First-principles data

## C on Ga's site near the interface of Al2O3 on GaN(0001), 5.9 Å into the GaN from interface 1, the Ga face, (0001), of GaN against Al2O3
HISS results
remark: one site in one model; one charge is only metastable; the same calculation in HSE06 missed its lab check
transition level above valence band of GaN (0/-1): 4.16 eV

## Mg_Ga near the Si<sub>3</sub>N<sub>4</sub>/GaN polar-face interfaces, in the GaN, 0.9 Å away from interface 1 with Si<sub>3</sub>N<sub>4</sub>, gallium face (0001)
DFT (r2SCAN) results
remark: one site in one model; the same calculation in HSE06 missed its lab check
transition level above valence band of GaN (0/-1): 0.56 eV